First-principles data

Formula; Symmetry; Functional; Remark; ΔE_mix vs. C2/m PbSnSeTe and C2/m PbSnSeS [meV/atom]
Pb2 S1 Se2 Sn2 Te1; Cm, #8; PBE0-1/3; doubtful: it includes the strain energy of another functional's geometry; -1.402